Simulation summary

Ca4MgPd3 (I4/mcm, No. 140) by r2SCAN → bare Drude plasma energy 2.95 eV, energy of the lowest-lying plasmon 7.38 eV, localised surface plasmon Q factor (−ε1/ε2) for 633 nm light 0.86, total solar absorptance of an opaque surface 36 %, T_lum (film thickness 10 nm) 45 %, width of the energy range where the principal components of Re ε differ in sign 0.00 eV
AuGeS (Amm2) by r2SCAN → bare Drude plasma energy 4.97 eV, lowest bare plasma energy over all polarisations 3.32 eV, energy of the lowest-lying plasmon 1.93 eV, interband absorption onset energy 0.55 eV, photon-energy span of the clear window above the plasmon 0.00 eV, total solar absorptance of an opaque surface 56 %